Calculated properties

Within r2SCAN+rVV10 with HSE06 band edges, interstitial Mg in MgZnSe2 [Pmn21] (in the growth that favours it most) (remark: further charges may be stable) is found to have a formation energy for EF in the middle of the band gap of 1.46 eV.

Within r2SCAN+rVV10, the (001) surface plane of NpI3 (neptunium(III) iodide) [Cmcm] (top layer I, then NpI, I and I, from the bulk band edges) is found to have an E_vac − E_VBM of 5.90 eV.

Within r2SCAN+U, the (100) surface of Sr2CoSi2O7 [P-421m] (ending in O over Sr) is found to have a local moment on the cobalt atoms nearest the surface of 2.41 μB.

A neutral Al vacancy (VAl) in ordered Ti2Ga2.5Al0.5 [P4/m] (μ_Al at the Al-rich limit) was studied in DFT (r2SCAN), where its ΔEf without atomic relaxation equals 2.54 eV and its net moment change equals 0.0 μB.

The (11-20) surface plane of 3R-silver gallate (top layer AgGaO2, then AgGaO2) was studied in DFT (r2SCAN), where its outward relaxation of surface Ag atoms relative to the slab center equals 0.01 Å, its outward relaxation of surface Ga atoms relative to the slab center equals -0.21 Å and its outward relaxation of surface O atoms relative to the slab center equals 0.04 Å.

Mn replacing B (MnB) in h-boron nitride (at the allowed chemical potentials that minimize its formation energy) was studied in r2SCAN+rVV10 with HSE06 band edges, where its formation energy for EF in the middle of the band gap equals 3.88 eV.

Within r2SCAN+rVV10 with HSE06 band edges, O replacing S (OS) in HfS2 (hafnium disulphide) [R-3m] (at the allowed chemical potentials that minimize its formation energy) is found to have a formation energy for EF in the middle of the band gap of 0.57 eV.

An O vacancy (VO) in ordered Ba0.5Ca0.5O [Pnma] (Wyckoff 4c, x = 0.16, y = 0.25, z = 0.75) was studied in r2SCAN with HSE06 band edges (remark: further charges may be stable), where its emission linewidth at 300 K for hole capture by the +1 charge state equals 0.52 eV.